HSE06-D3//r²SCAN+rVV10 run on SiMe3(NHSiMe3) adsorbed on amorphous SiO2 with 4.1 F per nm², associative (non-dissociative) adsorption at 0.69 nm⁻² (remark: not checked against measurements; one small patch, and a learned potential made the glass; the surface is metastable, as it has a lower form) finished: adsorption energy (negative if bound) = -0.87 eV
RPBE//rev-vdW-DF2 run on HCHO on Mo(111) (remark: the same calculation in rev-vdW-DF2 missed its lab check) finished: adsorption energy (negative if bound) = -1.49 eV, formation energy (against CH4(g), H2O(g) and H2(g)) = 0.88 eV
RPBE run on CO on a (2×2)-O overlayer at hcp hollows on Ru(0001), θ_O = 1/4 ML, associative (non-dissociative) adsorption at 0.99 nm⁻² (remark: not checked against measurements) finished: adsorption energy (negative if bound) = -1.58 eV
r²SCAN+rVV10 in VASP run on SF4 adsorbed on hydroxylated m-HfO2(-111), 2.3 terminal + 2.3 bridging OH nm⁻², associative (non-dissociative) adsorption at 0.76 nm⁻² (remark: not checked against measurements; partly dissociated, with a bond stretched by over 18%; at best metastable, as a reacted form is lower in r2SCAN+rVV10) finished: adsorption energy (negative if bound) = -1.31 eV
rev-vdW-DF2 run on AlH2Cl adsorbed on Cu(111) (remark: this method missed its lab check) finished: adsorption energy (negative if bound) = -1.62 eV, formation energy (against Al(s), HCl(g) and H2(g)) = -1.80 eV
ωB97M-V//r²SCAN+rVV10 run on SiHCl3 on fluorinated alpha-Al2O3(0001) with 15.3 bridge-bonded F per nm², associative (non-dissociative) adsorption at 0.73 nm⁻² (remark: not checked against measurements) finished: adsorption energy (negative if bound) = -0.35 eV
RPBE-D3//r²SCAN+rVV10 run on N2/Si(100)-(2×1)-Cl (one Cl bonded to each dimer atom), associative (non-dissociative) adsorption at 0.85 nm⁻² (remark: not checked against measurements) finished: adsorption energy (negative if bound) = -0.10 eV
r²SCAN+rVV10//rev-vdW-DF2 run on PF3 on CN/Rh(111) at a precoverage of 2.0 CN/nm², slab cell with a surface area of 1.01 nm² (remark: the same calculation in rev-vdW-DF2 missed its lab check on clean surfaces; the slab's lower magnetic state isn't used) finished: adsorption energy (negative if bound) = -2.26 eV, change in adsorption energy from the clean surface (positive if weaker) = 0.02 eV
r²SCAN+rVV10 run on SF6 adsorbed on TiN(111) with a full monolayer of O at the next N lattice sites and 1/3 ML H bonded to the O, associative (non-dissociative) adsorption at 1.08 nm⁻² (remark: not checked against measurements; an idealized termination; at best metastable, as a reacted form is lower in r2SCAN+rVV10) finished: adsorption energy (negative if bound) = -0.30 eV
ωB97M-V//r²SCAN+rVV10 run on Si(nPr)Cl3 adsorbed on β-Si3N4(0001) with 6.0 NH2 and 6.0 NH per nm², associative (non-dissociative) adsorption at 0.67 nm⁻² (remark: not checked against measurements) finished: adsorption energy (negative if bound) = -0.60 eV